DFT results

## (11$\bar{2}$0) Rb$_2$LiRhH$_6$ surface (#164), 11.8 Å thin film
LDA results
remark: doubtful: it includes the strain energy of another functional's geometry
specific surface energy: 0.35 J/m2

## Al$_2$InAs$_3$ (#36)
PET-OMat-S (machine-learned potential) results
VRH shear modulus G: 33.35 GPa
Young's modulus (Voigt–Reuss–Hill average): 84.43 GPa
ΔE$_{mix}$ vs. P63mc InAs and P63mc AlAs: 1.971 meV atom⁻¹
ν (Hill average): 0.266
calculated Vickers hardness (empirical relation): 5.035 GPa
polycrystalline longitudinal sound velocity: 4.931 km/s

## (110) SrCd$_2$ surface (#74), 6.4 Å thin film
WC results
mean density of states in a window of roughly ±0.2 eV centred on E$_F$: 0.687 states/eV per atom

## HfZrAsP (P-6m2), (11-20) surface, 3.7 Å film
PBEsol results
workfunction: 4.60 eV

## WRu$_3$Ge$_2$ (#123)
r2SCAN results
mean density of states in a window of roughly ±0.4 eV centred on E$_F$: 0.455 states/eV per atom

## (100) Ta$_2$MoSi$_2$ surface (#127), 9.8 Å thin film
MACE-MPA-0 (machine-learned potential) results
specific surface energy: 2.55 J/m2

## Pb$_3$Sn$_3$Te$_2$Se$_4$ (#8)
HSE06 results
remark: doubtful: the k-points may have missed a band edge, or a crossing of bands
computed band gap: 0.29 eV

## SnGe4 (I41/a), (110) surface, 9.8 Å film, hydrogen-capped
PBEsol results
IP: 4.63 eV

## B$_3$As$_2$Sb (#119), phosphorus at the arsenic position (PAs), sublattice concentration 1/10
SCAN results
remark: doubtful: it includes the strain energy of another functional's geometry
substitution energy: -0.56 eV

## Mo3VTe2Se6 (Pm)
r2SCAN+D3(BJ) results
heat of formation: -0.62 eV atom⁻¹

## Fe$_2$GaAl (#123), neutral antisite aluminum on the iron sublattice (AlFe), simulation box of 32 atoms
PBEsol results
mean outward NN displacement Δr around the defect: 0.106 Å
max. displacement of host atoms: 0.115 Å

## SnZnTe$_2$, neutral tellurium vacancy (VTe) (next to 3 Sn) in a sheet, simulation box of 36 atoms
r2SCAN results
remark: doubtful
IP: 5.55 eV

## (11$\bar{2}$0) Zr$_3$NbC$_2$N$_2$ surface (#166), 8.1 Å thin film
r2SCAN results
mean density of states in a window of roughly ±0.2 eV centred on E$_F$: 0.367 states/eV per atom

## Cu$_{12}$Al$_3$Ge (#229)
PET-OMAD-S (machine-learned potential) results
cell volume per atom: 12.0 Å^3/atom

## Ta$_2$NbRu$_3$GeSi$_2$ (#38)
r2SCAN results
remark: doubtful: the cell and its end members may not have kept one structure
ΔE$_{mix}$ vs. P$\bar{6}$2m Ta$_3$Ru$_3$GeSi$_2$ and P$\bar{6}$2m Nb$_3$Ru$_3$GeSi$_2$: -0.872 meV atom⁻¹

## La$_2$Pt$_3$InSi$_4$ (#115), neutral lanthanum vacancy (VLa), 30-atom cell, μ$_i$ = μ$_i$(pure element)
r2SCAN+D3(BJ) results
remark: doubtful: it includes the strain energy of another functional's geometry
E$_f$: 5.12 eV

## SnSi$_6$C$_7$ (#146), neutral native carbon interstitial (C$_\text{i}$), simulation box of 28 atoms
LAK results
net spin magnetisation per cell: 2 μB
maximum local spin moment: 0.402 μB

## ilmenite-type ZnTiO3 (R-3), Ga substituting for Zn, 1 in 8
r2SCAN results
net spin magnetisation per cell: 1 μB
maximum local spin moment: 0.112 μB

## MgCu$_2$Zn$_{10}$ (#2), cobalt at the copper position (CoCu) (site 2 of 2), sublattice concentration 1/4
BEEF-vdW results
remark: doubtful: it includes the strain energy of another functional's geometry
substitution energy: -0.04 eV

## ZrCoSi (Pnma), (100) surface, 6.4 Å film
r2SCAN results
mean density of states in a window of roughly ±0.2 eV centred on E$_F$: 0.684 states/eV per atom

## (100) CrAs$_2$ surface (#36), 9.1 Å thin film
HSE06 results
remark: doubtful
workfunction: 4.43 eV

## BaAu$_2$SiSe$_4$ (#23), neutral selenium vacancy (VSe), simulation box of 32 atoms
HSE06 results
computed width of the largest electronic gap close to E$_F$: 1.829 eV
computed E$_{LUMO}$ − E$_{HOMO}$: 1.829 eV

## Ta$_{10}$Nb, (001)-oriented slab, film thickness ~7 Å, {510}-oriented with respect to the parent cubic axes, W in place of the outermost Ta
r2SCAN results
workfunction: 3.91 eV

## InGa$_4$As$_5$ (#119), neutral arsenic vacancy (VAs) (site 3 of 3), 30-atom cell, μ$_i$ = μ$_i$(pure element)
HSE06 results
remark: doubtful: it includes the strain energy of another functional's geometry
E$_f$: 3.85 eV